| Crystal | Space group | System | Functional | Remark | Surface energy [J/m^2] |
|---|---|---|---|---|---|
| rock-salt LiCl(001) slab | - | 12.7 Å film | revTPSS | doubtful: it includes the strain energy of another functional's geometry | 0.14 |
| chalcopyrite CuBS₂(110) slab | - | 3.6 Å film | PET-OMAD-S (machine-learned potential) | - | 0.31 |
| PbAlZr₄(112̄0) slab | P6̄m2 | 7.5 Å film | PBE | doubtful: it includes the strain energy of another functional's geometry | 1.44 |
| α-Ga₂O₃(0001) slab | R3̄c | 9.1 Å film | PBEsol+D3(BJ) | doubtful: it includes the strain energy of another functional's geometry | 1.93 |
| CsCl-type AlFe(110) slab | - | 10.1 Å film | PW91 | doubtful: it includes the strain energy of another functional's geometry | 1.85 |
| schiavinatoite (BNbO₄) | - | (110) facet, 8.9 Å film | PBEsol | doubtful: it includes the strain energy of another functional's geometry | 1.46 |
| CuPt-ordered Ga₂PAs(112̄0) slab | - | 7.8 Å film | PBEsol+D3 | - | 0.92 |
| Sr₃P₄(010) slab | Fdd2 | 8.6 Å film | rSCAN | doubtful: it includes the strain energy of another functional's geometry | 0.59 |